Formula & Theory & Remark & on-site spring constant k$_{min}$ of indium in the most compliant direction [eV/Å²] & on-site force constant of In along the intermediate principal axis [eV/Å²] & on-site IFC of In (stiffest axis) [eV/Å²] \\
\hline
indium nitride & DFT (PBEsol) & the host's gap nearly or wholly closes in this functional & 13.5 & 14.2 & 14.2 \\